Compound	Symmetry	System	Method	Result	measured
hexagonal Hf3B2	P63/mmc	-	AM05	electronic density of states near the Fermi level (within about 0.2 eV) 0.653 states/eV per atom	-
monoclinic Ge3SiO8	C2	+2% biaxial strain in the (001) plane	r²SCAN	hole effective mass mh* harmonically averaged over directions 2.819 m_e; energy difference ΔE with respect to the unstrained lattice 1.028 meV atom⁻¹; mean biaxial stress (tension positive) 0.932 GPa	-
Hf2TiNbO8	P2	-	CHGNet 0.3.0 (machine-learned potential)	G_VRH 24.16 GPa; polycrystalline Young's modulus (Hill) 68.64 GPa; Poisson's ratio (Hill) 0.420; longitudinal sound velocity vl (polycrystalline) 5.230 km s⁻¹; transverse elastic wave velocity in the polycrystal 1.938 km s⁻¹; Debye temperature derived from elastic moduli 275.4 K	-
tetragonal ZrMoCoSi2	I-4m2	-0.5% biaxial strain in the (001) plane	GGA-PBEsol	out-of-plane strain ε⊥ for the (001) orientation 0.557 %	-
Cs2Au2Br5Cl	Fmm2	-	PET-OMat-S (machine-learned potential)	ΔEf -1.1 eV/atom	-
rhombohedral GaBN2	R3m	at 10 GPa	r²SCAN	a-axis lattice constant 2.852 Å; cell parameter along the c axis 14.17 Å; mass density 5.415 g/cm³; avg. NN distance rNN 1.634 Å; minimum first-shell distance around B 1.484 Å; maximum distance from B to its first-shell neighbors 1.484 Å	-
tetragonal FePtNi6	P4/mmm	+1.2% shear strain between [110] and [001]	GGA-PBEsol	avg. NN distance rNN 2.459 Å; minimum first-shell distance around Ni 2.441 Å; maximum distance from Ni to its first-shell neighbors 2.573 Å	-
B1 AgCl	-	-3% biaxial strain in the (111) plane	GGA-PBE	εs 14	unstrained AgCl (Fm-3m): static permittivity 11.2 (298 K)